According to G0W0@r2SCAN (with r2SCAN's spin-orbit coupling added), tetragonal N2SrTi (space group P4/nmm, #129) has a calculated least direct gap by G0W0 with spin-orbit coupling of 2.07 eV and a calculated excess of the least direct gap over the band gap by G0W0 with spin-orbit coupling of 0.02 eV.
According to r²SCAN, trigonal Bi2Ca4O9 (space group P-3c1, #165) has a net moment of 0.0 μB per atom.
According to r2SCAN+rVV10, from the optical spectrum, rhombohedral Fe7Ta6 (space group R-3m, #166) has a plasma energy of the free electrons of 2.23 eV.
At the HSE06 with spin-orbit coupling level, tetragonal AlMg3O7Sb (space group I4mm, #107) shows an excess of the least direct gap over the band gap with spin-orbit coupling in HSE06 of 0.45 eV.
According to r2SCAN+rVV10, rhombohedral As2CdSn2 (space group R-3m, #166) has a width of the hyperbolic range of photon energy of 0.00 eV, a chroma C* of 7, a lightness L* of 82, a redness a* of 0.00, a yellowness b* of -7 and a least plasma energy over polarisations of 4.53 eV.
According to r2SCAN+rVV10, hexagonal AlCDyO (space group P6_3mc, #186) (remark: 4f moments left out) has a net moment of 0.0 μB per atom.
According to r2SCAN+rVV10, monoclinic Ca2Ho3Se6 (space group C2/m, #12) has a width of the clear window above the lowest plasmon of 1.86 eV, a width of the hyperbolic range of photon energy of 0.03 eV, a chroma C* of 9, a lightness L* of 47, a redness a* of 0.00 and a yellowness b* of -9.
According to HSE, orthorhombic Al5NaO12Ti2 (space group Pbam, #55) has a net moment of 0.0 μB per atom.
At the r²SCAN level, orthorhombic BeCd2Te3 (space group Cmc2_1, #36) (temperature: 300) shows a lattice thermal conductivity in its best direction at 300 K by the Boltzmann equation in r2SCAN of 4.84 W/(m K), a mean lattice thermal conductivity with one isotope of each element at 300 K by the Boltzmann equation in r2SCAN of 4.64 W/(m K), a share of the heat-carrying phonons' scattering that is by four-phonon collisions at 300 K by the Boltzmann equation in r2SCAN of 16.3 %, a free path beyond which half of the heat is carried at 300 K by the Boltzmann equation in r2SCAN of 189.8 nm, a lattice thermal conductivity along a at 300 K by the Boltzmann equation in r2SCAN of 4.32 W/(m K) and a lattice thermal conductivity along b at 300 K by the Boltzmann equation in r2SCAN of 4.53 W/(m K).
According to Boltzmann equation in r2SCAN, with Na's mass set to 6.9, chalcopyrite N2NaP (temperature: 300, grain: 20, mass of: Na, mass: 6.9) has a mean lattice thermal conductivity at 300 K by the Boltzmann equation in r2SCAN, with one element's mass changed of 29.04 W/(m K), a lattice thermal conductivity in its best direction at 300 K by the Boltzmann equation in r2SCAN, with one element's mass changed of 30.59 W/(m K), a lattice thermal conductivity in its worst direction at 300 K by the Boltzmann equation in r2SCAN, with one element's mass changed of 25.95 W/(m K), a ratio of the best direction's lattice thermal conductivity to the worst's at 300 K by the Boltzmann equation in r2SCAN, with one element's mass changed of 1.18, a mean lattice thermal conductivity with one isotope of each element at 300 K by the Boltzmann equation in r2SCAN, with one element's mass changed of 29.06 W/(m K) and a mean width of the phonons, as a share of their frequency, at 300 K by the Boltzmann equation in r2SCAN, with one element's mass changed of 0.91 %.
At the HSE level, orthorhombic Dy2PbS4 (space group Pnma, #62) shows an electronic permittivity of 6.69, a lowest optical vibration at Γ of 12 cm⁻¹ and a highest vibration at Γ, with the longitudinal shift of 341 cm⁻¹.
According to HSE, monoclinic Be2CaTe3 (space group Cc, #9) has a net moment of 0.0 μB per atom.
According to r²SCAN, zinc-blende cadmium(II) sulfide has a share of the positive part of the expansion at 300 K that modes with a negative Grüneisen parameter cancel, by r2SCAN of 49 %, a mean linear thermal expansion at 300 K in the full quasi-harmonic approximation by r2SCAN of 4.2 10⁻⁶/K and a mismatch between 17 × 10⁻⁶/K and the mean linear thermal expansion at 300 K by r2SCAN of 12.95 10⁻⁶/K. Experimentally, CdS (hexagonal, P63mc) has a linear thermal expansion coefficient of 4 10⁻⁶/K (300 K).
According to r2SCAN+rVV10, tetragonal CdCsIn3 (space group I4mm, #107) has a bulk modulus of 31 GPa.
At the r2SCAN+rVV10 level, the (21-31) surface of S (space group R-3) shows a surface energy of 0.2 J/m².
At the HSE level, Na2UO4 (space group Pbam) shows a calculated band gap of 3.8 eV.
According to r2SCAN with the gap of HSE06, with independent particles, orthorhombic BaMg2O3 (space group Immm, #71) has a highest principal long-wave refractive index of 1.84 and an energy of the single oscillator that stands for its dispersion of 10.2 eV.
At the linear response in r2SCAN level, LaCu2Ga2 (space group I4/mmm) (spin-orbit: if heavy) shows an electron-phonon coupling λ of 0.78.
According to r²SCAN, a (331)-oriented cubic AlPdSc2 surface (space group Fm-3m, #225) has a surface energy of 1.3 J/m².
According to r2SCAN+U, with HSE06's ε∞, tetragonal perovskite O3PbV has a highest vibration at Γ, with the longitudinal shift of 979 cm⁻¹ and a largest principal refractive index of 2.29.
According to r²SCAN, K2Ca2Si2O7 (space group P63/mmc) has a volume of 15 Å³ per atom.
According to r²SCAN, ScNi6Ge6 (space group P6/mmm) has a highest vibration at Γ, without the longitudinal shift of 341 cm⁻¹, a lowest optical vibration of 16 cm⁻¹ and a frequency of Sc in step with its own copies of 217 cm⁻¹.
At the r2SCAN, at 300 K with vibrations level, Hf3Zr2Si4 (space group P21/c) shows a volume at 300 K with vibrations by r2SCAN of 18.12 Å³ per atom.
At the r2SCANh, of the electrons alone, at long wavelengths level, tetragonal MgP4Si2Zn (space group I-4, #82) shows a birefringence of 0.014 and a refractive index of 2.858.